{"compound": "MgRuO₄", "space_group": "P2/c, No. 13", "method": "r2SCAN", "avg. distance from Ru to its 6 NNs [Å]": 1.909}
{"compound": "Sr₄TiRuO₈", "space_group": "Cmmm, No. 65", "method": "r2SCAN", "avg. distance from Ru to its 6 NNs [Å]": 1.988}